1. amorphous HfO2 with 6.7 OH per nm², reaction O-H* + ZnEt2 → O-ZnEt* + C2H6 (ZnEt2 = diethylzinc) at a full inhibitor layer of aniline (bound by aniline + OH* → C6H6N* + H2O; 4.2 per nm²), less one molecule per cell,, 1.19 nm² cell, gas at 10 Pa: transition-state theory on HSE06-D3(BJ)//r2SCAN+rVV10 (remark: not checked against measurements; one patch of a glass that a learned potential made; with estimated vibrations) Arrhenius activation energy of the reaction from the adsorbed state (250 °C) 0.53 eV, log10 of the rate constant of the reaction from the adsorbed state in s⁻¹ (250 °C) 6.6, log10 of the reverse rate constant in s⁻¹ (250 °C) -1.5, log10 of the reaction probability per collision (250 °C) -3.7
2. bare copper(111), reaction C2H2N3* + H2O → triazole + OH* at a full inhibitor layer of 1,2,4-triazole (bound by triazole → C2H2N3* + ½ H2; 5.4 per nm²), cell footprint 1.48 nm², gas pressure set to 10 Pa: transition-state theory on r2SCAN+rVV10 (remark: this method missed its lab check on layers' densities and losses; an upper limit; from a constrained structure, not a true saddle; includes a rearrangement of the surface; other bonds change too; with estimated vibrations) Arrhenius activation energy of the reaction from the adsorbed state (250 °C) 0.35 eV, log10 of the prefactor of the reaction from the adsorbed state in s⁻¹ (250 °C) 15.3, log10 of the rate constant of the reaction from the adsorbed state in s⁻¹ (250 °C) 12.0